HSE06@PBE gives PbSeO3 (P21/m) a calculated bandgap energy of 3.94 eV. Measurements on it find a band gap of 3.17 eV.
PBE+D3(BJ) gives a sheet of InGaSe2 (R3m) (3 layers) (remark: doubtful) an ionization potential of 5.63 eV.